Computed values

With r²SCAN, we obtain for intermetallic Mg6Rh [Cmcm, orthorhombic] a bandwidth of hyperbolic dispersion of 0.00 eV and an average imaginary part of the interband relative permittivity (800–2500 nm) of 43.
Calculations on Rb4MgCdSn2 [C2/m] with r²SCAN yield a mh* (∥ b) of 0.74 mₑ, a hole mass 21° off the ab-plane normal of 1.4 mₑ and an effective mass of holes at an angle of 16° to [10−1] of 3.9 mₑ.